Computed values

compound & system & theory & remark & Cl 2p3/2 core ionization energy (relative to the vacuum level of the surface with no adsorbate, calibrated using one experimental peak) [eV] \\
\hline
pristine (010) facet of β-phase Ga2O3 & Cl atom (bonded to Hf, and to 2 Ga of the surface) of intact adsorbed HfCl4, surface coverage 0.73 nm⁻² & r2SCAN ΔSCF on r2SCAN+rVV10 geometries & its lab check passed, but had no case like this; the surface is metastable, as it has a lower form; at best metastable, as a reacted form is lower; a bond of the surface opens & 205.73 \\